r2SCAN meta-GGA gives ZrGeO4 (space group Cmmm) a min. optical phonon freq. at Γ (imag. as negative) of 131.7 cm^-1. DFT (PBEsol) predicts that Hf3Ni2Si3 (space group Cmcm) (+1.2% biaxial strain in the (100) plane) has a density of states within about 0.4 eV of the Fermi energy of 0.491 states/eV per atom, an E(ε) − E(0) of 3.844 meV atom⁻¹ and an avg. in-plane stress (+ = tension) of 3.521 GPa. PET-OMAD-S (machine-learned potential) predicts that Pb8STe7 (space group Pmmm) has a min. optical phonon freq. at Γ (imag. as negative) of -30.96 cm^-1. DFT-LDA predicts that CdSiCS (space group P3m1) has an electron effective mass of 0.31 m0. DFT-LDA predicts that L12 YAl3 has a B0 of 85 GPa. revTPSS gives MnFePtNi (space group P4mm) (-2.4% biaxial strain in the (110) plane) a density of states within about 0.2 eV of the Fermi energy of 0.676 states/eV per atom, a Fermi velocity averaged over the Fermi surface of 3.830 10⁵ m/s, a spin polarization P close to the Fermi level of -43.37 % and a maximum local spin moment of 3.504 μ_B. DFT (PBEsol) predicts that Sn4GeSi7 (space group Pm) (-3% biaxial strain in the (001) plane, other dimensions held) has a mean NN distance of 2.385 Å, a shortest Ge–X distance (X in the first shell) of 2.383 Å and a d_max from Ge to its first coordination shell of 2.587 Å. DFT (PBE) predicts that BaAl2HfO6 (space group R32) has a calculated band gap Eg of 3.3 eV.